First-principles data

Calculations on the aqueous cleavage of the Ge-Ge bond of GeH2(GeH3)-GeH3 (a cluster model of germanium) by HO2⁻ (keeping its O-O bond) (direct reaction in 1 M etchant without forming an adduct, 3 extra explicit solvent waters) with r2SCAN-D4/SMD//B3LYP-D4 (remark: this method missed its lab check; the change with temperature is unreliable; ωB97M-V's barriers for Ge and SiGe are far above those from measured etch rates) yield a log10 of the pseudo-first-order Eyring rate constant per bond in s⁻¹ at 80 °C and 1 mol/L etchant of -3.0.
Calculations on the aqueous oxidation of the Si-H bond of SiHF2-H by peracetic acid (3 further explicit waters, etchant at 1 mol/L, multistep oxidation) with PBE0-D3(BJ)/SMD//B3LYP-D4 (remark: this method missed its lab check; the change with temperature is unreliable) yield a log10 of the pseudo-first-order Eyring rate constant per bond in s⁻¹ at 80 °C and 1 mol/L etchant of 2.7.